DFT results

LiNb<sub>2</sub>O<sub>5</sub> (Cmcm) by AM05 -> enthalpy of formation -2.58 eV per atom